α-cristobalite SiO₂(101) surface with 2.4 trimethylsiloxy and 2.4 OH groups per nm², band of the antisymmetric C-H stretch of CH3 bonded to Si (6 modes per cell) at the reacting site before the step O-H* + HfCl4 → O-HfCl3* + HCl, 1.6 nm² cell by PBEsol (remark: not checked against measurements; one of several forms of this termination) → IR intensity per cell with the field normal to the surface 4.3 km/mol
otherwise clean Si(001)-2×1 with a top layer of Ge, band of the rock of SiH2 bonded to two Ge (one mode per cell) at the reacting site before the step SiH2* → SiH* + H* (bridging neighbouring atoms of two dimers in one row (Ge and Ge)), 2.4 nm² cell by rev-vdW-DF2 (remark: not checked against measurements) → IR intensity per cell with the field normal to the surface 0.7 km/mol
hydroxylated m-HfO₂(1̄11) with 2.3 terminal and 2.3 bridging OH groups per nm², band of the Hf-O stretch of O bonded to Hf and Ta (mixed with the antisymmetric Hf-O stretch of O bonded to three Hf and Ta; one mode per cell) at the reacting site after the step O-H* + TaCl5 → O-TaCl4* + HCl, 1.3 nm² cell by PBEsol (remark: not checked against measurements; the product may have lower forms; rough, from few k-points) → total in-plane IR intensity per cell (both components added) 190 km/mol
amorphous InGaZnO₄ slab bearing 6.9 OH per square nanometer of surface, band of the skeletal bend at Al bonded to two Cl and two O (mixed with the Al-Cl stretch of Cl bonded to Al and In; Zn-O stretch of O bonded to Al and two Zn; one mode per cell) at the reacting site before the step O-AlCl2* + H2O → O-AlCl(OH)* + HCl (earlier: AlCl3 monomer binds at O-H and loses Cl as HCl), 1.2 nm² cell by r²SCAN+rVV10 (remark: not checked against measurements; one small patch, and a learned potential made the glass; less sure, as it couples to atoms that were held) → IR intensity per cell with the field normal to the surface 32 km/mol